crystal; space group; case; functional; remark; substitution energy [eV]
GaTi2C MAX phase; P6_3/mmc; substitutional silicon on the gallium site (Si_{Ga}), sublattice concentration 1/8; HSE06 hybrid DFT; -; -0.17
ordered Cs0.5Rb0.5CdP; P-3m1; substitutional antimony on the phosphorus site (Sb_{P}), sublattice concentration 1/8; SevenNet-l3i5+D3(BJ) (machine-learned potential); -; -0.03
NbZr2HfN4; P2/m; substitutional carbon on the nitrogen site (C_{N}) (next to 2 Hf, 1 Nb and 3 Zr), sublattice concentration 1/16; SevenNet-0 (machine-learned potential); -; 1.17
VMg5O6; C2/m; substitutional fluorine on the oxygen site (F_{O}) (site 2 of 2), sublattice concentration 1/18; r2SCAN meta-GGA; -; 2.70
wolframite-type MgWO4; P2/c; Sb substituting for W, 1 in 4; TPSS; doubtful: it includes the strain energy of another functional's geometry; 4.69
Ta2Se; P4/nmm; substitutional ruthenium on the tantalum site (Ru_{Ta}) (13-fold site), sublattice concentration 1/16; r²SCAN+rVV10+SOC; -; 0.55
Cs3CdCl5; I4/mcm; In substituting for Cd, 1 in 4; HSE06 hybrid DFT; doubtful: it includes the strain energy of another functional's geometry; 1.39
Al2CuAgTe4; I-4; substitutional phosphorus on the tellurium site (P_{Te}), sublattice concentration 1/16; DFT-LDA; doubtful: it includes the strain energy of another functional's geometry; 0.66